{"formula": "GaBNP", "sg": "Amm2", "case": "on the lattice of AlBNP", "xc": "rVV10", "remark": "doubtful", "DOS near EF (about ±0.4 eV) [states/eV per atom]": 0.095}
{"formula": "Pt4S3Se3Te2", "sg": "Pm", "case": "+1.6% uniaxial strain along [010]", "xc": "GGA-PBEsol", "DOS near EF (about ±0.4 eV) [states/eV per atom]": 0.244, "strain energy [meV/atom]": 2.084, "uniaxial stress (+ tensile, − compressive) [GPa]": 2.080}
{"formula": "WAsO5", "sg": "Pnma, orthorhombic", "case": "in the unit cell of WPO5", "xc": "GGA-PBEsol", "remark": "doubtful", "DOS near EF (about ±0.4 eV) [states/eV per atom]": 0.330}
{"formula": "Nb2CN", "sg": "R-3m, rhombohedral", "xc": "GGA-PBE", "DOS near EF (about ±0.4 eV) [states/eV per atom]": 0.317}
{"formula": "cobalt palladium nickel silicide CoPdNi2Si8", "sg": "Cm, monoclinic", "case": "at 1.5 GPa", "xc": "GGA-PBEsol", "DOS near EF (about ±0.4 eV) [states/eV per atom]": 0.216}
{"formula": "TiNbN2", "sg": "Imma", "xc": "GGA-PBE", "DOS near EF (about ±0.4 eV) [states/eV per atom]": 0.449, "highest Gamma-point phonon wavenumber of the calculated cell [1/cm]": 579.2, "energy relative to the ordered P4/mmm structure [meV/atom]": -7.469}
{"formula": "Mo2W2SeTe7", "sg": "Pm, monoclinic", "case": "shear strain of +4.5% between the [010] and [001] directions", "xc": "rVV10", "DOS near EF (about ±0.4 eV) [states/eV per atom]": 0.320, "strain energy [meV/atom]": 3.279, "shear stress σs [GPa]": 0.835}
{"formula": "hafnium zirconium carbide Hf2ZrC3", "sg": "P2/m, monoclinic", "xc": "revTPSS", "DOS near EF (about ±0.4 eV) [states/eV per atom]": 0.146}